Calculated properties

When MgGa2SnN4 (Pmn21) is calculated with DFT (r2SCAN), the calculated energy gap is 1.79 eV. When LuScSb2 (No. 123) is calculated with r²SCAN+rVV10, the D_calc is 7.24 g/cc, the formation energy ΔE_cp relative to the most competing phases is 14 meV per atom, the cohesive energy is 4.74 eV per atom and the density of states at the Fermi level is 0.14 per eV per atom. When a neutral potassium monovacancy in KAu6Sb2 (No. 123) is calculated with DFT (r2SCAN), the total magnetic moment difference (cell with one vacancy minus perfect cell) is 0.00 μ_B. When CuMgWMoO8 (No. 2) is calculated with DFT (r2SCAN), the shear modulus G is 59 GPa and the modulus of elasticity in tension is 154 GPa.